First-principles data

r²SCAN ΔSCF predicts that an O vacancy next to La replacing Zr in monoclinic zirconium oxide (charge -1, on the O site with 3 Zr at 2.05 to 2.16 Å, atom: Zr with 6 O at 2.05 to 2.31 Å, 2.2 Å from the defect) (remark: such values missed their lab check, which had only other elements; less sure, as charge may have moved towards the hole) has a Zr 3d core-level shift relative to the perfect crystal of -1.50 eV and a final-state contribution to the Zr 3d core-level shift relative to the perfect crystal of -0.64 eV.
PBEsol ΔSCF on r²SCAN geometries predicts that W on Hf's site next to a vacancy of Zr in HfZrO4 (space group Pc) (polar orthorhombic phase, Hf and Zr in alternate (001) planes, charge 0, atom: Zr with 6 O at 1.98 to 2.30 Å, 3.4 Å from the defect) (remark: such values missed their lab check, which had only other elements) has a Zr 3d core-level shift relative to the perfect crystal of 0.22 eV.